Computed values

When K3OCl in Pnma is calculated with PBE, the density is 2.01 g/cm³, the energy above competing phases is -2 meV/atom and the cohesive energy is 2.84 eV/atom.
When TlNaS in R-3m is calculated with r²SCAN+rVV10, the density is 5.32 g/cm³ and the cohesive energy is 3.00 eV/atom.
We ran r²SCAN+rVV10 on Ni3Hf3Sb4 in Amm2 and found that its density is 9.46 g/cm³, its energy above competing phases is 23 meV/atom, its cohesive energy is 5.23 eV/atom and its states at Fermi level is 0.08 per eV per atom.
We ran r2SCAN on MgGd3N in Pm-3m and found that its density is 7.08 g/cm³, its energy above competing phases is 12 meV/atom, its cohesive energy is 4.45 eV/atom and its states at Fermi level is 0.70 per eV per atom.
When CaK2P4O12 in I-4 is calculated with r2SCAN, the density is 2.64 g/cm³, the energy above competing phases is 41 meV/atom and the cohesive energy is 5.24 eV/atom.
We ran r²SCAN+U on Cr3Fe2LiO8 in R3m and found that its density is 4.64 g/cm³ and its energy above competing phases is 11 meV/atom.
When CH3SeCl3 in C2/m is calculated with r²SCAN+D4, the density is 2.04 g/cm³ and the energy above competing phases is 122 meV/atom.
We ran r2SCAN on FeO2H in Pnnm and found that its density is 4.64 g/cm³, its energy above competing phases is 46 meV/atom and its cohesive energy is 4.57 eV/atom. In the lab, FeO2H (phase not stated) shows a density of 4.37 g/cm³.
When NiCu6S7 in P3m1 is calculated with r2SCAN, the density is 4.68 g/cm³, the energy above competing phases is 23 meV/atom and the cohesive energy is 3.78 eV/atom.
We ran r²SCAN+rVV10 on EuS3 in Aea2 and found that its density is 4.47 g/cm³, its energy above competing phases is 102 meV/atom, its cohesive energy is 4.12 eV/atom and its states at Fermi level is 0.08 per eV per atom.
When Sn7Au4Rh3Hf6 in R3 is calculated with r2SCAN, the density is 11.06 g/cm³, the cohesive energy is 5.15 eV/atom and the states at Fermi level is 0.68 per eV per atom.
We ran r²SCAN+U on Cr2Cd3O6 in C2/m and found that its density is 6.76 g/cm³.
We ran r²SCAN+rVV10 on CrK2Se2 in Ibam and found that its density is 3.24 g/cm³, its energy above competing phases is 58 meV/atom and its cohesive energy is 3.26 eV/atom.
When alpha-GeS is calculated with r2SCAN, the density is 3.93 g/cm³, the energy above competing phases is 44 meV/atom and the cohesive energy is 3.67 eV/atom. Experimentally, it has a density of 4.24 g/cm³ (single crystal, 298 K) and a cohesive energy of 715 kJ/mol (heats of formation).
We ran r²SCAN+rVV10 on NiS2 in Pbca and found that its density is 4.22 g/cm³, its energy above competing phases is 98 meV/atom, its cohesive energy is 4.05 eV/atom and its states at Fermi level is 0.11 per eV per atom. When NiS2 (vaesite, Pa-3) is measured, the density is 4.45 g/cm³ (calculated from X-ray cell).
When MgAu3Ga2 in P-3m1 is calculated with PBE, the density is 11.69 g/cm³, the energy above competing phases is 77 meV/atom, the cohesive energy is 2.94 eV/atom and the states at Fermi level is 0.28 per eV per atom.